amorphous InGaZnO4 of low density (5.53 g/cm³), O atom (bonded to 3 In and 1 Zn; 2.95 Å from the defect) at interstitial H (charge +1; as a hydroxyl; nearest metals Zn at 2.5 Å, Ga at 2.7 Å, In at 2.8 Å, Zn at 2.9 Å and Zn at 3.0 Å) by r²SCAN (remark: not checked against measurements; a learned potential made the glass; without the cell's charged background, about 0.2 eV higher per unit of positive charge; with the core hole its sign may differ) → O 1s binding energy shift without final-state effects, relative to the O average in the defect-free film 0.09 eV, O 1s binding energy shift without final-state effects, relative to the same atom in the absence of the defect 0.17 eV